Simulation summary

Task: estimate the r²SCAN result for an oxygen divacancy in rutile germanium dioxide (lowest-energy configuration for each charge state) (remark: the supercell may bias an open shell's anisotropy; not checked against measurements).
Answer: slope of defect formation energy vs. (001) biaxial tensile strain, charge state +1, Fermi level at VBM -228 meV/% and dE_f/dε (uniaxial stress ∥ [100], tensile ε > 0, q = +1, E_F = E_VBM) -60 meV/%

Q: What does r²SCAN give for the F-decorated hcp Ru (10 -6 -4 1)/(8 -6 -2 -9) 70° asymmetric GB (lowest arrangement found, 7.94 solute atoms per nm²) (remark: the solute changed the boundary's structure; a lower structure may exist)?
A: The closest F-Ru approach is 2.04 angstrom, the average atoms-in-molecules (AIM) charge of the F solutes is -0.66 e and the average Voronoi volume of the F solute atoms is 12.7 Å^3.

Task: estimate the r²SCAN+rVV10 result for the etch step (*O)3SiF + CHF3(g) → (*O)2SiF2 + *OCHF2 (CHF3 breaking the Si-O back bond) on α-cristobalite SiO2(101) with a surface fluorine density of 4.9 nm⁻² (simulation cell of 1.63 nm²) (remark: charges from the smooth valence density).
Answer: q_Bader(reacting Si) at the TS 3.28 e, q_Bader(reacting O) at the TS -1.58 e, q_Bader(reacting C) at the TS 1.66 e and q_Bader(reacting F) at the TS -0.79 e

Q: What does r²SCAN on r²SCAN+rVV10 geometries give for an F atom (bonded to Si of the surface; one of 2 alike) of reacted SF6 (split into F4S (with no bond to the surface) and 2 × F (on Si)) on Si0.5Ge0.5(100)-(2×1), with one H on each dimer atom (coverage 0.82 per nm²) (remark: one random arrangement of the alloy; other products may be lower)?
A: The Q_Bader of F (ground state) is -0.87 e, the F Bader charge (core-hole state, incl. hole charge) is -0.07 e and the increase in the adsorbate's Bader electron population with the core hole (an overestimate of the charge transfer) is 0.17.

Task: estimate the r²SCAN result for a complex of an interstitial O atom and a substitutional Ge impurity in diamond cubic silicon in Fd-3m (0 charge state, slightly distorted from Cs to C1 symmetry).
Answer: average O–Si bond length (2 bonds of the defect O, 64-site supercell, single k-point) 1.615 angstrom and total spin magnetic moment 0 Bohr magnetons

Task: estimate the r²SCAN + Boltzmann transport with a constant mean free path result for Hf2CoP in P21/m (r2SCAN structure, axes b < a < c) (remark: this method missed its lab check; the bands' parts of the mean Hall coefficient nearly cancel, so unequal scattering could change even its sign).
Answer: 295 K Hall concentration (unsigned, from the mean Hall coefficient) 15.0 ×10²² cm⁻³ and μ_H/λ at 295 K (mean free path λ in nm) 0.276 cm2/V·s

Q: What does ωB97M-V/SMD//B3LYP-D4 give for the first transition state in the aqueous cleavage of the Ge-Ge bond of Ge(GeH3)(OH)2-GeH3 (a cluster model of germanium) by OH⁻ (3 further explicit waters, etchant at 1 mol/L, associative path; at this point: Ge-O forms and H transfer)?
A: The Wiberg bond index of the Ge–Ge bond to the leaving group is 0.94, the q_IAO(central Ge) is 0.91 e, the IAO-derived partial atomic charge on the Ge being displaced is 0.25 e and the Wiberg index of the developing Ge···O bond is 0.13.

Q: What does PBE0-D3(BJ) on r²SCAN+rVV10 geometries give for the reaction La-O + HF → La-F + H-O of one molecule with one La-O bond in amorphous La2O3 network (for cleavage of one 2.36 Å bond selected for a low transition-state energy, where the attacked La has 6 O neighbors and the departing O has 3 La neighbors, with angles of 106° and 106° to the bond at that O) (remark: the same calculation in r2SCAN+rVV10 missed its lab check on reaction energies; a learned potential made the glass; other bonds change too; the search is unsure in glasses with a metal; the molecule falls apart with no barrier; the attacked bond doesn't fully break)?
A: The ΔE_rxn (vs. free molecule + empty glass, negative = favourable) is -2.44 eV.